Compound, Symmetry, Functional, Result
potassium manganese iron chloride K2MnFeCl6, "I4/m, No. 87", r²SCAN+U, in-plane electron effective mass m*ab 1.3 m_e; effective mass of electrons along the crystallographic c axis 1.3 m_e
intermetallic ZrGa2Al6, "C2/m, No. 12", r2SCAN meta-GGA, average volume of zirconium atoms by Bader partitioning 16.1 Å^3; average volume of gallium atoms by Bader partitioning 20.4 Å^3; average volume of aluminum atoms by Bader partitioning 15.9 Å^3
potassium strontium tin telluride K2SrSnTe4, "I-42m, No. 121", r²SCAN+rVV10, E_form -1.1 eV atom⁻¹
Ba6Pd2HBr3, C2/m, r²SCAN+rVV10, theoretical band gap 0.0 eV
cesium sodium plutonium chloride Cs3Na2PuCl9, "P-3m1, No. 164", r²SCAN+U, 5p orbital population per Cs atom (occupied states) 6.0; barycentre of the filled part of the Cs 5p band referenced to the valence band edge Ev -6.60 eV; 6d orbital population per Pu atom (occupied states) 2.3; 5f orbital population per Pu atom (occupied states) 4.8; barycentre of the filled part of the Pu 5f band referenced to the valence band edge Ev -2.55 eV; 3p orbital population per Cl atom (occupied states) 5.6
BiO8RbS2, "R-3, No. 148", r2SCAN meta-GGA, average volume of rubidium atoms by Bader partitioning 26.1 Å^3; average volume of bismuth atoms by Bader partitioning 17.7 Å^3; average volume of sulfur atoms by Bader partitioning 3.6 Å^3; average volume of oxygen atoms by Bader partitioning 16.7 Å^3
iron rhodium boride FeRh12B6, "Im-3, No. 204", r2SCAN meta-GGA, plasma frequency 3.05 eV; √⟨v_F²⟩ 3.02 ×10⁵ m/s; resistivity–mean free path product (ρλ) 17.8 ×10⁻¹⁶ Ω m²; spin polarization of the current 23 %
AsTeBr, P3m1, HSE06 hybrid DFT, theoretical band gap 1.4 eV